First-principles data

| crystal | symmetry | case | functional | remark | result |
|---|---|---|---|---|---|
| w-Al0.75Sc0.25N with 6.25% Ge and 2.08% compensating vacancies on the cation sublattice | - | stress-free, one quasi-random Al32Sc12Ge3N48 cell, single domain | DFT-LDA | not checked against measurements | piezoelectric tensor element e33 2.38 C/m2; piezoelectric tensor element e31 -0.62 C/m2; piezoelectric tensor element e15 -0.32 C/m2; piezoelectric modulus e31,f of a laterally clamped film -1.91 C/m2 |
| hydroxylated α-Al2O3(0001) slab carrying 15.3 bridging OH groups per square nanometer of surface | - | C atom (in C2F3O2; bonded to 2 O and C) of the adsorbed product of the step OH* + CF3COOH → O2CCF3* + H2O, coverage 0.73 per nm² | r²SCAN ΔSCF on r²SCAN+rVV10 geometries | its lab check passed, but had no case like this; the product may have lower forms; less sure, as electrons probably drifted into a level that the hole pulls down | binding energy Eb of the carbon 1s level with respect to the vacuum level of the surface without adsorbates (calibrated to one measured line) 293.40 eV |
| magnesium oxide (MgO) | - | carbon on the oxygen site, charge 0, spin 1, about D3d symmetry, nucleus: Mg with 5 O at 2.04 to 2.14 Å and 1 C at 2.18 Å, 2.18 Å from the atom with the most spin, mean of 6 alike | r²SCAN on HSE06 geometries | - | ²⁵Mg nuclear quadrupole coupling constant -5.13 MHz; net unpaired spin inside the atomic Voronoi polyhedron 0.040 electrons |
| Heusler Cu2HfAl | Fm-3m | r2SCAN structure | LAK | - | ρ₀ × λ, isotropic constant electron mean free path 11.9 ×10⁻¹⁶ Ω m² |
| tin-oxo resist model compound Sn(OH)3-OSn(OH)2CH3 undergoing Sn–O cleavage by HCl in aqueous medium | - | 3 further explicit waters, etchant at 1 mol/L, its parts already together, a path on which the metal first binds the new group | ωB97M-V/C-PCM//B3LYP-D4 | this method missed its lab check; the metal has fewer neighbors than in many solids, so may react far more easily than its film; the metal may hold too few waters; ωB97M-V's barriers on metals are below measured ones; forms with a further bridge, which can be much lower, were left out | ΔG‡(25 °C, largest rise from reactants or any earlier minimum) 30.0 kJ mol⁻¹; log10 of the per-bond transition state theory rate in s⁻¹ at 25 °C with 1 M preformed etchant complex 7.5 |
| amorphous HfO2 with 6.7 OH per nm² | - | reaction O-H* + HfCp(NMe2)3 → O-Hf(C5H5)(NMe2)2* + HNMe2 (HfCp(NMe2)3 = (cyclopentadienyl)tris(dimethylamido)hafnium) at a full inhibitor layer of acetylacetone (enol) (bound by Hacac + OH* → C5H7O2* + H2O; 3.3 per nm²), 1.19 nm² cell, gas at 10 Pa | transition-state theory on rev-vdW-DF2//r²SCAN+rVV10 | not checked against measurements; a higher saddle may lie on the way; a surface atom is drawn up, over an unknown barrier; an unconfirmed saddle; one patch of a glass that a learned potential made; with estimated vibrations | common logarithm of the net per-site reaction rate in s⁻¹ at 150 °C, competition from other reactions ignored -26.5; common logarithm of the net per-site reaction rate in s⁻¹ at 250 °C, competition from other reactions ignored -22.8; common logarithm of the net per-site reaction rate in s⁻¹ at 350 °C, competition from other reactions ignored -20.3 |
| splitting of an adsorbed H2 molecule into 2 H adatoms on H-precovered Mo(110), initial H coverage 8.0 nm⁻² | - | 1.12 nm² cell | harmonic transition-state theory on r²SCAN+rVV10//rev-vdW-DF2 | the same calculation in rev-vdW-DF2 missed its lab check on clean surfaces' barriers | log10 of the site-normalized backward rate constant in s⁻¹ at unit coverages, 300 °C 4.2; common logarithm of the reaction probability per surface collision from the gas phase at 300 °C, layer blocking not included 0.0 |
| reaction NbF5(gas) + 13/4 Si3H8(gas) ⟶ NbSi2(solid) + 5/4 SiF4(gas) + 13/2 SiH4(gas) | - | - | RPBE//rev-vdW-DF2 | this method missed its lab check, putting depositions too far uphill | reaction energy from total electronic energies -3.39 eV; reaction free energy at 200 °C with each gas at 1 bar -4.71 eV; reaction free energy at 300 °C with each gas at 1 bar -4.95 eV; reaction free energy at 400 °C with each gas at 1 bar -5.18 eV |
| paired La_Hf and V_O at the 180° DW on (010) in o-Hf0.5Zr0.5O2 (Pca2_1) | - | with the tetragonal pattern kept and the polar layers in register, cations ordered in planes that alternate along c, charge +1, defect at (0, 0, 0) and (0.25, -0.25, 0.25) of the non-polar parent's cell, 3-fold O site, one defect per 53 Å² of wall, wall moving with oxygen staying in its cation tetrahedron | r²SCAN on r²SCAN+rVV10 geometries | not checked against measurements; the defect changes its form as the wall passes; a layer can be half reversed, so the wall's places are only nominal; the defect's form is only metastable; the wall slides freely from some places; uncorrected for its images' field, which can attract the wall | migration barrier for the domain-wall step through the defect, easier direction 0.019 eV; barrier to the wall stepping through the defect in the less favourable direction 1.396 eV |
| bond scission of adsorbed CH3C(C)CH that gives CH3CC* and CH* on the Si-terminated (110) surface of Mo5Si3 | - | - | rev-vdW-DF2 | not checked against measurements | ΔEr (each adsorbed species calculated separately) -0.03 eV |
| the fcc Cu(111) / L12 Zr3Al(111) junction | - | listed from the bottom up, matched at 19:3 surface cells, strained by up to 1.4%, each crystal's close-packed rows turned from the last one's by 7° | DFT (PBEsol) | the same calculation in r2SCAN missed its lab check; an idealized interface | work of adhesion between the lower Cu and the upper Zr3Al 3.31 J/m² |
| Si2ON2 | Cmc21 | Ni on Si's site | DD-RSH-CAM | this method missed its lab check | lowest stable charge state -2 e |